Computed values

[r2SCAN] rhombohedral BiTiS2 [R-3m]: spectral width of the hyperbolic region = 0.00 eV, C*_ab = 2, CIE 1976 lightness (L*) = 72, red–green coordinate a* = -2, b* (yellowness/blueness) = 0.00, smallest principal value of ħω_p = 4.10 eV
[r2SCAN] Sr2BiVO6 [Cmc21]: electronic dielectric constant = 3.64, minimum optical phonon frequency at q = 0 = 66 1/cm, top of the phonon spectrum at Γ with the LO–TO correction applied = 875 1/cm, average frequency ω_avg of the polar lattice vibrations = 142 1/cm